DFT results

According to r2SCAN, ScZrTi₂Sb₂ (I4mm, No. 107) has a shortest Ti–Ti distance of 2.85 Å, a minimum Ti–Sb interatomic distance of 2.87 Å, a minimum Sc–Sb interatomic distance of 2.92 Å and a minimum Zr–Sb interatomic distance of 2.92 Å.